First-principles data

Compound; Symmetry; Method; Result
monoclinic CdO₂H₂; -; r2SCAN+SOC; "valence spin splitting 11 meV; valence spin splitting coefficient α 0.11 eV Å; conduction spin splitting 0.00 meV"
CsKAl2Cl8; R-3; r2SCAN+SOC; "valence spin splitting 0.00 meV; valence spin splitting coefficient α 0.00 eV Å; conduction spin splitting 0.00 meV; conduction spin splitting coefficient α 0.00 eV Å"